antipolar Pbca-HfO2 with 3.12% of the host cations replaced by magnesium and 1.56% of the oxygen sites left vacant to compensate, Hf31MgO63 SQS supercell, one configuration, matched to the polar phase's (111) plane at +2% biaxial strain, own lowest-energy orientation
functional: r²SCAN+rVV10
mean q_B(Mg): 1.77 e
mean q_B(Hf): 2.73 e
mean q_B(O): -1.37 e